We ran r2SCAN on ordered Ta0.8Nb0.2Rh (#123) and found that its enthalpy of formation is -0.49 eV atom⁻¹. When O39 Sr16 V12 (#1) is calculated with HSE06, the theoretical bandgap energy is 1.36 eV.